First-principles data

Formula  Symmetry  Case  Functional  Remark  Energy of the lowest-lying plasmon mode within DMFT (polarisation-averaged or polarised along the best-conducting direction) [eV]
iron(II) oxide  I-4m2  double counting: following, bands: pbesol, kelvin: 600, wavelength: 633  PBEsol+DMFT at 600 K with no U on the anions, paramagnetic  as a metal, which may be false  0.59
Sr7Ru3O13  Pbam  -  r²SCAN+DMFT at 600 K with no U on the anions, paramagnetic  -  1.46
Sc2TiN3  Immm  double counting: following, bands: r2scan, kelvin: 600, wavelength: 633  r²SCAN+DMFT at 600 K with no U on the anions, paramagnetic  -  1.83
TiNbO4  I4_1md  double counting: fixed, bands: r2scan, kelvin: 600, wavelength: 5000  r²SCAN+DMFT at 600 K with no U on the anions and a fixed double counting, paramagnetic  -  1.64
Sr3Ti3O8  Pmmm  double counting: following, bands: r2scan, kelvin: 600, wavelength: 633  r²SCAN+DMFT at 600 K with no U on the anions, paramagnetic  -  1.95
ZnNi9Si2AsO16  R-3m  double counting: following, bands: r2scan, kelvin: 600, wavelength: 5000  r²SCAN+DMFT at 600 K with no U on the anions, paramagnetic  -  0.69
SrGd3Ti4O12  Pm  double counting: following, bands: r2scan, kelvin: 600, wavelength: 5000  r²SCAN+DMFT at 600 K with no U on the anions, paramagnetic  -  1.18
Mg4Ni6Ge2AsO16  R3m  double counting: following, bands: r2scan, kelvin: 600, wavelength: 5000  r²SCAN+DMFT at 600 K with no U on the anions, paramagnetic  -  1.20